Simulation summary

With LAK ΔSCF on r²SCAN geometries, we obtain for a metal with a share of the trapped electrons at an O vacancy (charge 0) in amorphous In-Zn oxide (In:Zn = 1:1) (remark: not checked against measurements; a learned potential made the glass; some sites may ionize in a larger cell; some sites aren't minima in HSE06; some sites include a lasting rearrangement of the glass) an avg. ΔBE(In 3d) (4 sites bonded to 5 O, vs. mean In BE of the defect-free film) of -0.20 eV, a ΔEB(Zn 2p) relative to the Zn average in the defect-free film (mean of 8 sites where the atom is Zn) of 0.10 eV, a lowest Zn 2p binding energy shift among 8 Zn sites with respect to the Zn average in the defect-free film of -0.26 eV, a Zn 2p core-level shift (CLS) from the mean Zn 2p BE of the defect-free film, maximum across the 8 sites that are Zn of 0.45 eV and a Zn 2p XPS BE shift variability between sites where the probed atom is Zn (1 SD, n = 8) of 0.25 eV.
With PBEsol on r²SCAN geometries, we obtain for the I2 stacking fault on (0001) in a random wurtzite Zn0.917Cd0.083O alloy (no solute enrichment or depletion) (remark: the same calculation in r2SCAN missed its lab check) a planar fault energy of 55.8 mJ/m².
Calculations on Ir(CH2CHCH2) adsorbed on the Ir(211) surface with rev-vdW-DF2 yield a shortest Ir(adsorbate)–Ir(surface) bond length of 2.55 Å, a smallest bond length between C of the adsorbate and Ir of the surface of 2.13 Å, a maximum Ir-C bond length within the adsorbate of 2.17 Å, a maximum C-H bond length within the adsorbate of 1.10 Å and a longest C-C bond length in the adsorbate of 1.48 Å.
Calculations on an m-HfO2 (111) slab in vacuum (P21/c, 5 cation layers) (O → 2 F substitution, 2 per 49 Å² on each side) with r²SCAN+rVV10 (remark: not checked against measurements) yield an E_surf (mean of both faces, relative to the crystal and free HF and H2O at 0 K) of 0.2 J/m², a relative energy ΔE with the bulk m-phase (P21/c) and isolated HF and H2O at 0 K as reference states of 68.4 meV per cation, an energy of the exchange reaction between the bare film and HF, evolving H2O, per O replaced by 2 F (negative if exothermic) of -2.281 eV, an absolute value of the vacuum-level discontinuity across the film of 0.00 eV and an ionization energy shift with respect to the bare film (referenced to the bulk band edge, average of both faces) of 1.19 eV.